Simulation summary

Calculations on cubic Cu3Tb3Sb4 (space group I-43d) with r2SCAN, of the electrons alone, at long wavelengths yield a birefringence magnitude of 0.000 and a refractive index n of 4.787.

Calculations on a (0 1 1)-oriented triclinic Sc2Y2Te2Se3S2 surface (space group P-1) with r²SCAN yield an E_surf of 0.30 J/m2.

Calculations on trigonal ZnF2 (zinc difluoride) (space group P-3m1) with HSE06+D3 yield a net magnetic moment μ of 0.00 μ_B/atom.

Calculations on tetragonal ZrSc4N4 (space group I4/m) with r²SCAN yield a K_0 of 177 GPa.

With r²SCAN, we obtain for monoclinic Al14Zn3Ta2Ge (space group P21/m) an E_f of -0.08 eV/atom.

Calculations on rhombohedral Sc3Te4 (space group R3m) with r2SCAN+rVV10 yield a rigidity modulus of 18 GPa and an elastic modulus of 46 GPa.

With HSE06, we obtain for cubic BaKSb (space group F-43m) a computed smallest direct band-gap energy E_g,dir of 1.95 eV.

Calculations on Pb2HfSe4 (space group Pbam) (temperature: 300) with derived from AMSET without the carriers' screening of phonons (r2SCAN's bands fitted to HSE06's, with spin-orbit coupling), and from the phonons' Boltzmann equation (r2SCAN+rVV10) yield a figure of merit zT at 900 K and optimal electron doping, with κ_l scaled from its 300 K value of 1.24.